- CF2 adsorbed on bare MgO(100), coverage 0.71 per nm², intact: RPBE-D3//r²SCAN+rVV10 (remark: not checked against measurements; at best metastable, as a reacted form is lower in r2SCAN+rVV10) binding energy to the surface (negative if bound) -1.21 eV
- Ru (P6₃/mmc), Cu_Ru: optB86b-vdW on r²SCAN geometries (remark: not checked against measurements) E_sol(Cu) vs. bulk Cu 0.94 eV
- Zn on In's site with added H near the interface of amorphous Al2O3 on bixbyite In2O3(001), 3.9 Å into the bixbyite In2O3 from interface 1: HISS (remark: one site in one model; not checked against measurements) ΔE_r (exothermic if negative) for passivation with H₂ molecules as the atom source or sink, at ε_F = midgap of In₂O₃ (bixbyite) -2.40 eV
- otherwise H-covered Si(001)-2×1, reaction Cl* + H* → HCl(g) (recombinative desorption) at neighbouring atoms of two dimers in one row (Si-Cl and C-H), 2.36 nm² cell: r²SCAN+rVV10 (remark: other bonds change too; the surface rearranged as it relaxed) change in the reaction energy on including ZPE, with the products fully separated -0.17 eV
- SiHBr₃ on the Si-terminated (111) surface of C54-phase TiSi₂: r²SCAN+rVV10//rev-vdW-DF2 (remark: the same calculation in rev-vdW-DF2 missed its lab check; some starts fell apart, so it may be short-lived) ΔE_ads (negative for stable adsorption) -0.47 eV, ΔE_form with HBr, SiH₄ and H₂ gases as the energy reference -2.87 eV
- amorphous SiOCN with 11% H (modelled as Si40O40N18C10H14), one Ne atom, at one cell's lowest site, centred 2.91 Å from the nearest atom of the undisturbed glass, closest contact Ne to H 2.91 Å: r²SCAN+rVV10 (remark: not checked against measurements; the glass is a bond-switching model) incorporation energy relative to the isolated gas species (negative if bound) -0.15 eV, zero-point vibrational energy (ZPVE) correction to the solution energy 0.01 eV
- C (Fd-3m), N on C's site, charge -1, no free-carrier scattering: HSE06 (partly with r²SCAN force constants) + T-matrix and Boltzmann transport (remark: the same calculation in r2SCAN missed its lab check on dopants that give free carriers; from a small supercell, whose images affect the defect strongly) defect concentration for a 10% reduction in lattice thermal conductivity at room temperature 3.3e+18 per cm³, defect concentration for a 50% reduction in lattice thermal conductivity at room temperature 5.2e+19 per cm³
- amorphous In-Ga-Zn oxide (In:Ga:Zn = 1:3:2), Ga atom (bonded to 4 O; 3.65 Å from the defect) at interstitial H (charge +1; as a hydroxyl; nearest metals Ga at 2.4 Å, In at 2.7 Å, In at 2.7 Å, Ga at 3.0 Å and Zn at 3.3 Å): HSE06 on r²SCAN geometries (remark: such values missed their lab check; a learned potential made the glass) ⁷¹Ga quadrupolar coupling constant C_Q 14.6 MHz
- a-HfO₂ with a surface OH coverage of 6.7 per nm², reaction O-H* + HfCl4 → O-HfCl3* + HCl at a full inhibitor layer of butylamine (bound by BuNH2 + OH* → C4H10N* + H2O; 4.2 per nm²), less one molecule per cell,, A = 1.19 nm², P = 10 Pa: transition-state theory on r²SCAN+rVV10 (remark: not checked against measurements; an unconfirmed saddle; one patch of a glass that a learned potential made; the separated products may be too high; with estimated vibrations) log10 of the net turnover frequency in s⁻¹ at 150 °C, neglecting competing reactions 0.3, log10 of the net turnover frequency in s⁻¹ at 250 °C, neglecting competing reactions 2.7, log10 of the net turnover frequency in s⁻¹ at 350 °C, neglecting competing reactions 3.9
- zinc-blende AlAs (F4̄3m), Hf_Al: DD-RSH-CAM (remark: a further charge may be stable; this method missed its lab check) q_max (stable charge states) 1 e, lowest stable charge state q 0.00 e
- bare (0001)-oriented cobalt surface, ordered monolayer of the carboxylic acid C3H6O2 (R-COOH → RCOO* + ½ H2, R = ethyl): r²SCAN+rVV10 on rev-vdW-DF2 geometries (remark: not checked against measurements; a small difference, which magnifies errors) differential reaction energy per molecule from 3.81 to 4.76 molecules/nm² (negative = favorable) -1.4 eV, differential reaction energy per molecule from 4.76 to 5.44 molecules/nm² (negative = favorable) -0.8 eV
- Ca adatom on free-standing 1H-MoS₂ monolayer with a MoS_6 vacancy, one Mo removed with all six nearest S: RPBE on r²SCAN+rVV10 geometries (remark: not checked against measurements; the empty opening is metastable; leaving the opening costs more) E_b for penetration through the sheet, from the landing site 0.84 eV
- OH-terminated β-Ga₂O₃(010) (5.8 terminal and 5.8 bridging groups per nm²) with 0.7 HCl adsorbed per nm², 1.37 nm^2 surface supercell: r²SCAN+rVV10 mean net atomic charge (Bader) before modification, surface Ga that gains 1 added Cl neighbors 2.00 e, mean atoms-in-molecules (AIM) Bader charge after the modification for surface Ga having 1 added Cl in its coordination shell 1.94 e, mean Ga–O back-bond length before modification, for back bonds that stay intact, surface Ga bonded to 1 of the added Cl 1.937 Å, mean bond distance from surface Ga carrying 1 added Cl to its back-bonded O neighbors, intact bonds, after modification 1.928 Å
- SiH3SiH2SiH2 adsorbed on Si-terminated tetragonal MoSi2(112) precovered with 12.1 O per nm², 1.24 nm² cell: r²SCAN+rVV10//rev-vdW-DF2 (remark: the same calculation in rev-vdW-DF2 missed its lab check on clean surfaces; the surface itself rearranges; the layer has a lower arrangement that the search missed; may include a further rebuilding of the surface) formation energy referenced to gas-phase SiH₄ and H₂ -0.39 eV, E_ads − E_ads(clean surface), positive if weaker 0.65 eV
- methylated amorphous SiO₂ with 2.8 Si-CH₃/nm² and 1.4 OH/nm² (model of SiOCH), reaction OH* + APTES → C9H22NO3Si* + H2O (APTES = (3-aminopropyl)triethoxysilane), simulation cell cross-section 1.45 nm²: HSE06-D3(BJ)//r²SCAN+rVV10 (remark: r2SCAN+rVV10 missed its lab check on barriers; one patch of a glass that a learned potential made; the slab may have a lower form) E_TS − E_IS, with the adsorbed state as initial state (IS) 1.78 eV, transition-state energy referenced to the reactants at infinite separation 0.22 eV
- reaction Mo(HN(CH3)2)(N(CH3)2)(NH)* → Mo(N(CH3)2)(NH)* + HN(CH3)2* on Mo/N-terminated β-Mo2N(001): RPBE//rev-vdW-DF2 (remark: the barrier may be too low, as DFT didn't follow the whole path) E_a from the adsorbed reactant 0.76 eV